HSE06 hybrid DFT predicts that Li2 O4 S1 in #14 has a calculated band gap of 7.9 eV.